crystal  case  theory  median free path (heat carriers) [nm]  median speed (heat carriers) [km/s]  median lifetime (heat carriers) [ps]
orthorhombic chromium(III) vanadate  temperature: 600 K  r²SCAN+U  28  3.6  7.0